First-principles data

DFT-PBEsol predicts that NaAuH2 [R-3m, no. 166] has a bulk elastic modulus of 22 GPa.
DFT-HSE06 predicts that Mg2GaSi [Amm2, no. 38] has a bulk elastic modulus of 61 GPa.
MACE-MPA-0 (machine-learned potential) gives TaTiSi [Cmcm, no. 63] a bulk elastic modulus of 171 GPa.
PET-OMat-S (machine-learned potential) predicts that MnInGaTe4 [I-4, no. 82] (remark: not the ground state) has a bulk elastic modulus of 24 GPa.
EAM (force field) gives Cu5Ag [P-6m2, no. 187] a bulk elastic modulus of 116 GPa.
DFT-PBEsol predicts that Pb3CdSe2Te2 [R3m, no. 160] has a bulk elastic modulus of 52 GPa.
PET-OMat-S (machine-learned potential) gives Y2ScMg [P4mm, no. 99] a bulk elastic modulus of 39 GPa.
PET-OMat-S (machine-learned potential) predicts that Ga2AlPSb2 [P3m1, no. 156] has a bulk elastic modulus of 53 GPa.
DFT (LDA) gives Rb2AsF5 [I4mm, no. 107] a bulk elastic modulus of 25 GPa.
MACE-MPA-0 (machine-learned potential) predicts that scandium tantalate (ScTaO4) [C2/m, no. 12] has a bulk elastic modulus of 159 GPa.
DFT-PBEsol gives GeTl2Se2O8 [R-3m, no. 166] a bulk elastic modulus of 34 GPa.
DFT-HSE06 gives La7In [Fm-3m] a bulk elastic modulus of 28 GPa.
DFT-PBEsol predicts that Sc2InAl2N5 [R3m] has a bulk elastic modulus of 220 GPa.
DFT-PBEsol gives In4P2AsSb [I-42m, no. 121] a bulk elastic modulus of 56 GPa.
PET-OMAD-S (machine-learned potential) gives barium platinate (BaPtO3) [Cmcm, no. 63] a bulk elastic modulus of 150 GPa.
DFT-r2SCAN predicts that LaPtSn2Si [I4mm, no. 107] has a bulk elastic modulus of 92 GPa.
MACE-MPA-0 (machine-learned potential) predicts that TaNbMo3 [R3m, no. 160] has a bulk elastic modulus of 284 GPa.
MACE-MPA-0 (machine-learned potential) gives Pb2AlTaO6 [P4/mmm, no. 123] a bulk elastic modulus of 170 GPa.
DFT-PBEsol predicts that Pd2Zn3 [R-3m, no. 166] has a bulk elastic modulus of 144 GPa.
DFT-r2SCAN predicts that BaY3Pd [Pm-3m, no. 221] has a bulk elastic modulus of 43 GPa.
DFT-PBEsol gives SrZrP2O8 [C2/m, no. 12] a bulk elastic modulus of 63 GPa.
PET-OMAD-S (machine-learned potential) gives Sc4CS3 [I4/mmm] a bulk elastic modulus of 105 GPa.
GFN1-xTB (tight binding) gives Ga3AlP3N [Amm2, no. 38] a bulk elastic modulus of 71 GPa.
DFT-PBEsol predicts that MnHfF6 [P-1] has a bulk elastic modulus of 35 GPa.
MACE-MPA-0 (machine-learned potential) gives PdNi4Zn5 [P4/mmm, no. 123] (remark: doubtful: it relaxed to a cell whose proportions differ from the given one's by over 8%) a bulk elastic modulus of 138 GPa.
DFT-PBEsol predicts that Ba2Sr2Li3AgAs4 [Imm2, no. 44] has a bulk elastic modulus of 44 GPa.
DFT-PBEsol predicts that MnCo5As [P4/mmm, no. 123] (remark: doubtful) has a bulk elastic modulus of 216 GPa.
PET-MAD-S 1.6 (machine-learned potential) predicts that ZrNbAl2Ga2 [Imm2, no. 44] has a bulk elastic modulus of 129 GPa.
DFT-HSE06 predicts that Cs2Na2OAt2 [I4/mmm] has a bulk elastic modulus of 11 GPa.
DFT-PBEsol predicts that CaIn2Te4 [I-4, no. 82] has a bulk elastic modulus of 17 GPa.
DFT-PBEsol gives La2Ag3Zn [Cm] a bulk elastic modulus of 69 GPa.
DFT-PBEsol gives LaCu2Al [R-3m] a bulk elastic modulus of 79 GPa.